Simulation summary

[r²SCAN] Ag2HgSnTeSe3 [No. 8]: ΔHf = -0.3 eV atom⁻¹